DFT results

Formula; Symmetry; Functional; Lowest optical phonon at the zone centre (negative if imaginary) [cm⁻¹]
TiVCo2As2; No. 115; PET-OMat-S (machine-learned potential); 139.0